Compound  Theory  Remark  Adatom adsorption energy, E_ads = E(slab+atom) − E(slab) − E(atom) [eV]
N_1 on Mo(100)  RPBE  not checked against measurements  -7.068
lone Mo adatom on two epitaxial Rh monolayers strained to the in-plane lattice of the underlying Cu(111)  r2SCAN+rVV10  this method missed its lab check on metal adatoms; the adatom is metastable, as it's lower once it enters or rearranges the surface; the adatom is partly embedded, or the surface buckles under it; probably depends on the cell's size; the slab's magnetism may be an artefact; the added element's arrangement is assumed  -5.781